Simulation summary

GaGe<sub>2</sub>Sb(110) surface [I-42d, #122], t<sub>film</sub> = 8.4 Å; PET-OMat-S (machine-learned potential); surface formation energy: 0.61 J m-2
Ca4RhAg3 [R-3m], (10-10) surface, 5.8 Å film; DFT-r2SCAN; average distance from each atom to its closest neighbor: 2.837 Å; slab thickness between the outermost nuclei: 4.951 Å; closest atom–atom distance: 2.642 Å
Ta<sub>8</sub>CrCo<sub>15</sub> [R-3m, #166]; DFT (LDA) (remark: doubtful); maximum spin magnetic moment on a single atom: 0.000 μB
Ta<sub>3</sub>B<sub>2</sub> [P4/mbm, #127], Hf dopant on a Ta site (12-fold site), sublattice concentration 1/24; vdW-DF3-opt1 (remark: doubtful: it includes the strain energy of another functional's geometry); energy of substitution: 0.67 eV
AgAl(001) surface [Fd-3m, #227], t<sub>film</sub> = 6.0 Å; DFT-PBEsol (remark: doubtful); WF: 4.39 eV
Ni<sub>2</sub>CuIn(100) surface [I4/mmm, #139], t<sub>film</sub> = 3.8 Å; optB88-vdW (remark: doubtful); WF: 4.66 eV
TiRh<sub>2</sub>Pd [P4/mmm, #123], neutral Ti vacancy, supercell size: 32 atoms; DFT-r2SCAN; mean outward NN displacement Δr around the defect: -0.011 Å; maximum host-atom displacement: 0.043 Å
CoPtNiAl [Cm, #8], Fe dopant on an Al site, sublattice concentration 1/9; DFT-r2SCAN; DOS within ~0.4 eV of E<sub>F</sub>: 0.779 states/eV per atom; near-E<sub>F</sub> spin polarization: -47.11 %; net spin magnetic moment per cell: 24.72 μB; maximum spin magnetic moment on a single atom: 2.873 μB
germania (GeO<sub>2</sub>) [Pnma, #62]; DFT-PBEsol (remark: doubtful: it relaxed to a cell whose proportions differ from the given one's by over 8%); formation energy: -1.67 eV atom⁻¹; vs experimental value: GeO2 (hexagonal, P3121): formation enthalpy = -1.908 eV/atom (298 K)
Au3Cu [Pm-3m], Ge substituting for Au, 1 in 24; DFT-HSE06; DOS within ~0.4 eV of E<sub>F</sub>: 0.253 states/eV per atom
Tl<sub>2</sub>SnTe<sub>5</sub> [Fmmm, #69], Bi dopant on a Te site (site 2 of 4), sublattice concentration 1/20; DFT-PBEsol (remark: doubtful: the k-mesh, or the interpolation on it, may be too coarse); unit-cell edge length a: 11.62 Å; unit-cell parameter b: 11.70 Å
Mg<sub>6</sub>LaCu<sub>2</sub> [P4/mmm, #123]; DFT-PBEsol; DOS within ~0.4 eV of E<sub>F</sub>: 0.545 states/eV per atom